Formula & Symmetry & System & Method & Atomic volume [Å³/atom] \\
\hline
Ni$_{3}$Pt & I4/mmm, tetragonal & spins alternating (100) planes & DFT-r2SCAN & 11.8 \\